Simulation summary

At the HISS level, an O vacancy with added N near the interface of amorphous SiO2 on β-Ga2O3(-201) (1.0 Å into the β-Ga2O3 from interface 1) (remark: one site in one model; a metastable level in HSE06; includes a wider rearrangement of the stack; the same calculation in HSE06 missed its lab check) shows a charge transition level (CTL) +2/+1 with the β-Ga2O3 VBM set to zero of 2.39 eV and a charge transition level (CTL) +1/0 with the β-Ga2O3 VBM set to zero of 2.09 eV.

According to HISS, N on O's site with added H near the interface of amorphous Al2O3 on β-Ga2O3(-201) (3.3 Å into the β-Ga2O3 from interface 1) (remark: one site in one model; a metastable level in HSE06; the passivant doesn't stay bonded at the defect; includes a wider rearrangement of the stack; an unsure charge correction; its depth differs with its charge; the same calculation in HSE06 missed its lab check) has a charge transition level (CTL) +5/+4 with the β-Ga2O3 VBM set to zero of 1.59 eV.